SrMg2Zn2In2 (R-3m); PET-MAD-S 1.6 (machine-learned potential); K0 45 GPa
Pd-In compound PdIn, (001) surface slab, thickness t ≈ 10 Å; GAM; vacuum work function 4.1 eV
HfVO4 (hafnium vanadium oxide) (No. 13), (010) surface, slab thickness = 15.3 Å; GGA-PBEsol; theoretical VBM–CBM gap 0.0 eV
Rh-Co compound Rh2Co3 (No. 139), (101) surface, slab thickness = 10.3 Å; WC; theoretical VBM–CBM gap 0.0 eV
GaAlSe3 (gallium aluminum selenide) (No. 9); HSE06 hybrid DFT; avg. distance from Se to its 2 NNs 2.403 angstrom
TiNbAlN (P-6m2), neutral Al vacancy (next to 6 Al and 6 Nb), 32-atom cell; r2SCAN+SOC; electronic DOS in a window of about ±0.4 eV centered on the Fermi energy 0.468 states/eV per atom
V-Mo compound VMo2 (No. 12), (001) surface, slab thickness = 4.4 Å; r2SCAN meta-GGA; vacuum work function 4.5 eV
SbSeCl (No. 166), lead atom occupying an antimony lattice site, 1-in-8 replacement; PET-OMat-S+D3(BJ) (machine-learned potential); ΔE_sub -0.3 eV
hexagonal perovskite Ba5Ta4O15, iridium atom occupying a tantalum lattice site (3-fold site), 1-in-4 replacement; MVS; net spin magnetisation per cell 2 Bohr magnetons; highest spin moment of any atom 1.023 Bohr magnetons
CaWO4 (calcium tungsten oxide) (No. 141), tantalum atom occupying a tungsten lattice site, 1-in-6 replacement; HSE06 hybrid DFT; theoretical widest DOS gap near the Fermi level EF 5.035 eV; theoretical HOMO-LUMO energy gap ΔEHL 0.751 eV; net spin magnetisation per cell 1 Bohr magnetons; highest spin moment of any atom 0.253 Bohr magnetons
CaLaCo4As4 (calcium lanthanum cobalt arsenide) (No. 123), (101) surface, slab thickness = 3.7 Å; PBEsol+SOC; electronic DOS in a window of about ±0.2 eV centered on the Fermi energy 0.926 states/eV per atom; highest spin moment of any atom 0.726 Bohr magnetons; magnitude of the largest atomic orbital magnetic moment 0.079 Bohr magnetons
RbTeF6, (11-20) surface slab, roughly 8 angstroms thick, using the ordered phase's crystallographic axes, outermost fluorine atoms replaced by chlorine; GGA-PBEsol (remark: doubtful: the average over energy may be far from the value at the Fermi level itself, and can even change the other way); electronic DOS in a window of about ±0.2 eV centered on the Fermi energy 0.680 states/eV per atom